When a hydroxyl's O at interstitial H (charge +1) in Ga-Zn-O in the amorphous phase (Ga:Zn at. ratio 1:1) is calculated with LAK with a full core hole on r2SCAN geometries (remark: such values missed their lab check; a learned potential made the glass; some sites include a lasting rearrangement of the glass), the onset of the O K-edge absorption (where the cross-section reaches 0.25 Mb, with 1 eV broadening, calibrated to ZnO's measured peak, mean over the 9 sites where it's bonded to 1 Ga and 2 Zn) is 533.92 eV, the onset of the O K-edge absorption (where the cross-section reaches 0.25 Mb, with 1 eV broadening, calibrated to ZnO's measured peak, mean over the 5 sites where it's bonded to 3 Zn) is 533.65 eV, the centroid of the O K-edge absorption (over 528 to 548 eV, with 1 eV broadening, calibrated to ZnO's measured peak, mean over 32 sites) is 539.49 eV, the centroid of the O K-edge absorption (over 528 to 548 eV, with 1 eV broadening, calibrated to ZnO's measured peak, lowest of 32 sites) is 539.02 eV, the centroid of the O K-edge absorption (over 528 to 548 eV, with 1 eV broadening, calibrated to ZnO's measured peak, highest of 32 sites) is 540.08 eV and the scatter (1σ) of the centroid of the O K-edge absorption (over 32 sites) is 0.29 eV.
When Li on Zn's site next to interstitial F in InGaZnO4 (P2/m) (Ga and Zn ordered in rows, charge -1, spin 1/2, about C1 symmetry, nucleus: Ga with 4 O at 1.82 to 1.87 Å, 1.82 Å from the atom with the most spin) is calculated with r2SCAN on HSE06 geometries (remark: the isotropic part lacks core polarization; in a test radical the isotropic part was over 25% off the all-electron value), the isotropic ⁶⁹Ga hyperfine coupling a is -84.7 MHz and the axial ⁶⁹Ga hyperfine coupling b (A∥ = a + 2b) is 1.27 MHz.
When an ordered monolayer of the thiol C6HF5S (R-SH → RS* + H*, R = pentafluorophenyl, H* on a surface anion) on clean anatase TiO2(101) surface is calculated with optB88-vdW on rev-vdW-DF2 geometries (remark: not checked against measurements; a small difference, which magnifies errors), the reaction energy per added molecule (on going from 2.07 to 2.58 per nm², negative if favourable) is -1.6 eV and the reaction energy per added molecule (on going from 2.58 to 3.45 per nm², negative if favourable) is -0.9 eV.
We ran DD-PBE0 on HSE06 geometries on the N-Mg pair (N(O)–Mg(In)) in bixbyite indium oxide (Ia-3) (charge +1, spin 1/2, on the In site with 6 O at a mean 2.19 Å, about C1 symmetry, nucleus: In with 5 O at 2.08 to 2.20 Å, 3.06 Å from the atom with the most spin) (remark: the isotropic part lacks core polarization) and found that its isotropic ¹¹⁵In hyperfine coupling a is -21.9 MHz and its axial ¹¹⁵In hyperfine coupling b (A∥ = a + 2b) is 1.35 MHz.
When the reaction C2H2* → 2 CH* on Al-terminated D023-ZrAl3(110) is calculated with optB88-vdW//rev-vdW-DF2 (remark: the same calculation in rev-vdW-DF2 missed its lab check), the activation barrier from the adsorbed reactant is 1.05 eV and the energy of the transition state relative to the gas-phase reactant is -1.43 eV.
We ran RPBE on the Nb-N pair (Nb(Mo)–N(S)) in 2H-molybdenum disulfide (P6_3/mmc) (2H polytype, at the measured lattice, charge -1, Cs symmetry, local vibrational mode: the highest of 4) and found that its harmonic wavenumber is 581 cm-1.
We ran PBEsol ΔSCF on HSE06 geometries on an added Al atom (bonded to 1 O at 1.70 Å, 1 Si at 2.37 Å and 1 Ge at 2.39 Å; 0.7 Å into the Si0.75Ge0.25 from the Si0.75Ge0.25/SiO2 interface at the channel's upper face) at a Si dangling bond (backed by one Ge, one O and one Si) with Al in place of the Si (charge 0; 0.7 Å into the Si0.75Ge0.25 from the Si0.75Ge0.25/SiO2 interface at the channel's upper face) in a stack of HfO2/SiO2/strained-Si0.75Ge0.25(001) stack (Si in-plane lattice parameter) (remark: atoms' shifts narrowly missed their lab check; one small model of the interface; the alloy is an ordered stand-in) and found that its core-level Al 2p binding energy (from the valence band maximum of Si0.75Ge0.25, calibrated to one measured line) is 73.85 eV.
When an O atom (neighbours Ga at 2.02 Å (which has 5 O), In at 2.11 Å (4 O), In at 2.14 Å (5 O); 2.54 Å from the defect) at an O vacancy (charge 0; the missing O was bonded to 2 In and 2 Ga; nearest metals Ga at 1.6 Å, In at 2.0 Å, In at 2.2 Å, Ga at 2.2 Å and Zn at 3.5 Å) in amorphous In-Ga-Zn oxide (In:Ga:Zn = 2:3:1) (1 eV broadening, energy scale calibrated to ZnO's measured peak) is calculated with r2SCAN with a full core hole (remark: not checked against measurements; a learned potential made the glass), the peak cross-section of the O K-edge absorption (1st of 3 peaks) is 0.90 Mb, the peak cross-section of the O K-edge absorption (2nd of 3 peaks) is 0.63 Mb and the peak cross-section of the O K-edge absorption (3rd of 3 peaks) is 0.41 Mb.
We ran HSE06 hybrid DFT on P on Ge's site next to a vacancy of Ge in diamond-cubic Ge (Fd-3m) (at the measured lattice, charge -2, spin 1/2, about Cs symmetry, nucleus: Ge with 4 Ge at 2.45 to 2.46 Å, 4.32 Å from the atom with the most spin, mean of 2 alike) (remark: probably depends on the cell's size; sensitive to the k-mesh; the isotropic part lacks core polarization) and found that its principal ⁷³Ge hyperfine value (smallest in size) is -3.30 MHz, its principal ⁷³Ge hyperfine value (middle in size) is -3.37 MHz and its principal ⁷³Ge hyperfine value (largest in size) is -6.38 MHz.
When the aqueous oxidation of the Si-H bond of SiH(NH2)2-H (a cluster model of hydrogen-rich nitride or polysilazane) by peracetic acid (3 further explicit waters, etchant at 1 mol/L, multistep oxidation) is calculated with PBE0-D3(BJ)/SMD//B3LYP-D4 (remark: this method missed its lab check; the change with temperature is unreliable; probably overstates the barrier, as another protonated group would leave first), the log10 of the Eyring rate per bond in s⁻¹ (80 °C, 1 mol/L of etchant) is 6.6.
We ran HSE06 hybrid DFT on Al on Si's site next to P on Si's site in ZrSiO4 (I41/amd) (in its lowest form at each charge) (remark: the pair may not be bound; not checked against measurements) and found that its transition level above valence band (0/-2) is 5.87 eV, its pressure coefficient of the transition level's height above the valence band (0/-2) is 26 meV/GPa and its pressure coefficient of the transition level's depth below the conduction band (0/-2) is 1 meV/GPa.
When the reaction Al(N(CH3)2)(Cp)* → Al(N(CH3)2)* + (Cp)* on Al/Cu-terminated θ-CuAl2(101) is calculated with harmonic transition-state theory on optB88-vdW//rev-vdW-DF2 (remark: the same calculation in rev-vdW-DF2 missed its lab check on barriers), the log10 of the forward rate constant in s⁻¹ (200 °C) is 7.4, the log10 of the forward rate constant in s⁻¹ (300 °C) is 8.3, the log10 of the forward rate constant in s⁻¹ (400 °C) is 8.9 and the log10 of the backward rate constant in s⁻¹ (300 °C, per site at unit coverages) is 11.0.
When polar orthorhombic (Pca21) HfO2 with Si on 3.12% of the cation sites and Ti on 3.12% of the cation sites (zero pressure, single Hf30SiTiO64 SQS realization, uniform (no nucleation or domain walls) switching through the tetragonal phase) is calculated with r2SCAN+rVV10 (remark: the tetragonal structure is distorted), the mean travel of the anions relative to the cations is 0.526 Å and the effective charge of an anion over its travel is -1.94 e.
When a Cl atom (in Cl5Si2; bonded to Si; Cl-Si 2.09 Å; one of 2 alike) of reacted Si2Cl6 (split into Cl5Si2 (on Cu) and Cl (on Cu)) on Cu(100) (clean surface) (surface coverage 0.99 nm⁻²) is calculated with r2SCAN on r2SCAN+rVV10 geometries (remark: other products may be lower), the Bader charge of Cl (ground state) is -0.74 e, the Bader charge of Cl (with the core hole, counting its charge) is -0.07 e, the adsorbate's gain of Bader electrons with the core hole (which overstates the charge transfer) is 0.67 and the range of the initial-state Cl 2p3/2 shifts over the like atoms (highest less lowest) is 0.34 eV.
When Ga on Mg's site next to interstitial H in MgO (Fm-3m) (charge -2, C3v symmetry, local vibrational mode: the 2nd highest of 2, 2-fold degenerate) is calculated with RPBE at r2SCAN's lattice, the harmonic wavenumber (78-site cell, one k-point) is 1633 cm-1.
When a Cu dopant on a Si site in 4H-silicon carbide (4H structure, h site of the Si sublattice, defect charge -2, 1 unpaired e⁻, scattering by free carriers omitted, mean over directions) is calculated with r2SCAN + T-matrix and Boltzmann transport (remark: this method missed its lab check on dopants that give free carriers; the defect's scattering is probably a little low; leaves out scattering by the defect's spin or reorientation; rough, as it's largely extrapolated to long waves; rough, as its electronic state depends on the k-points; sensitive to a small gap between the defect's levels), the lattice thermal conductivity at 300 K (1e21 defects/cm³) is 59.4 W/(m K).